rhenium heptoxide (Re2O7) [R-3] was studied in r2SCAN meta-GGA, where its E_f equals -1.60 eV/atom. When Re2O7 (P212121) is measured, the formation enthalpy is -1240.1 kJ/mol (298 K).
LiTi17Ta3C14O10 [P-3m1] was studied in r2SCAN meta-GGA, where its total magnetic moment per atom equals 0.00 μB per atom.
Within r2SCAN meta-GGA, the (001) surface of Ti2CoNiSb2 [P-4m2] (no spin) is found to have a surface energy γ of 1.61 J/m2.
Within a hydrogen-like model (on r²SCAN's band mass), F on O's site in CdO [Fm-3m] (remark: a hydrogen-like estimate) is found to have a distance of the deepest charge transition level from the closer band edge, calculated with HSE06 of 0.01 eV and an ionisation energy of the F donor (E_CBM − ED) from HSE06 of 0.01 eV.
Within r2SCAN meta-GGA, Ca4Sb6O19 [I23] is found to have a volume of 13.6 A^3/atom.
The (213) facet of MgPt2Zn [I4/mmm] was studied in r2SCAN meta-GGA, where its surface energy γ equals 1.64 J/m2.
Within HSE06 hybrid DFT, AgAlSi3O8 [P-1] is found to have a total magnetic moment per atom of 0.00 μB per atom.
Within r²SCAN+rVV10, CaLu2ZrTe6 [C2/m] is found to have a total magnetic moment per atom of 0.00 μB per atom.
Within HSE06, as a correction to r²SCAN+rVV10, the (0001) facet of Ca4Bi9CdSbO30 [P312] is found to have an E_vac − E_VBM (HSE06) of 8.93 eV and an E_vac − E_CBM (HSE06, most stable face) of 6.55 eV.
Ca2PbTiSi2O10 [P-1] was studied in HSE06 hybrid DFT, where its calculated minimum direct band gap equals 4.06 eV.
Within r²SCAN+rVV10, Si16S31 [P1] is found to have a ρ of 2.33 g/cm³, an energy above the lowest-energy combination of other phases of 42 meV atom⁻¹ and an energy of cohesion of 4.37 eV/atom.
Within r2SCAN meta-GGA, MoCoP [P-62m] is found to have a bulk modulus K of 268 GPa.